{"compound": "Zr₃Sc₃Ru₂Pt₄", "space_group": "I4/mmm", "method": "rev-vdW-DF2", "remark": "doubtful: it includes the strain energy of another functional's geometry", "formation energy referenced to the P4/mmm phases of Sc₃RuPt₂ and Zr₃RuPt₂ [meV atom⁻¹]": -10.08}